Calculated properties

| formula | symmetry | system | theory | remark | surface energy [J m-2] |
|---|---|---|---|---|---|
| ScInN2 | R-3m | (10-10) surface, 5.6 Å film | optB86b-vdW | doubtful: it includes the strain energy of another functional's geometry | 2.72 |
| Sb4Se3Te3 | #12 | (0 1 0) facet, 4.2 Å thick | DFT (PBEsol) | - | 0.23 |
| Ti2NbN3 | #164 | (10-10) facet, 5.2 Å thick | DFT-LDA | doubtful: it includes the strain energy of another functional's geometry | 3.22 |
| SnGeO4 | #65 | (0 1 0) facet, 13.3 Å thick | rigid-ion Morse (force field) | - | 1.89 |
| Ca2PtZn | #38 | (0 1 0) facet, 4.2 Å thick | PET-OMat-S (machine-learned potential) | - | 0.58 |
| CsRbSnBr6 | #216 | (1 1 0) facet, 3.9 Å thick | MACE-MPA-0 (machine-learned potential) | - | 0.09 |
| L11 PtPd | - | (11-20) facet, 8.2 Å thick | EAM (force field) | - | 2.20 |
| wurtzite cadmium sulphide | - | (10-10) facet, 7.2 Å thick | DFT (PBE) | doubtful: it includes the strain energy of another functional's geometry | 0.31 |
| delafossite PdCoO2 | - | (10-10) facet, 6.6 Å thick | CHGNet 0.3.0 (machine-learned potential) | - | 0.91 |
| Fe2CoNi | #63 | (0 0 1) facet, 8.1 Å thick | EAM (force field) | - | 1.66 |
| Heusler Ni2MnSn | #225 | (1 1 0) facet, 8.6 Å thick | DFT (PBE) | - | 1.23 |
| Ta2AsP | #44 | (1 0 0) facet, 10.1 Å thick | optB86b-vdW | doubtful: it includes the strain energy of another functional's geometry | 2.68 |
| MgCdSe2 | #122 | (1 1 0) facet, 8.5 Å thick | DFT (PBE) | doubtful: it includes the strain energy of another functional's geometry | 0.39 |
| Mg2HgZn2Te5 | #160 | (11-20) facet, 9.0 Å thick | PBEsol+D3(BJ) | - | 0.55 |
| CaMg2 | P63/mmc | (10-10) surface, 10.8 Å film | MEAM (force field) | - | 0.69 |
| Co3Al8 | #12 | (1 0 0) facet, 8.1 Å thick | SevenNet-0 (machine-learned potential) | - | 0.66 |
| CuPt-ordered GaAlAs2 | - | (11-20) facet, 6.0 Å thick | DFT (r2SCAN) | doubtful: it includes the strain energy of another functional's geometry | 0.84 |
| BiP | R3m | (11-20) surface, 10.2 Å film | SCAN | doubtful: it includes the strain energy of another functional's geometry | 0.52 |
| Hf3C2N | #139 | (0 0 1) facet, 13.7 Å thick | WC | doubtful: it includes the strain energy of another functional's geometry | 2.00 |
| InAlN2 | #166 | (10-10) facet, 4.5 Å thick | DFT (PBE) | - | 1.74 |
| orthorhombic magnesium silicon nitride | - | (0 1 0) facet, 13.0 Å thick | DFT (PBE) | - | 1.93 |
| PtPdTe4 | P21/c | (001) surface, 9.9 Å film | SevenNet-l3i5 (machine-learned potential) | - | 0.14 |
| HfTaNbC3 | #44 | (0 1 0) facet, 9.0 Å thick | DFT (PBEsol) | - | 1.75 |
| HfVSi | #129 | (1 0 0) facet, 9.1 Å thick | DFT (r2SCAN) | - | 2.80 |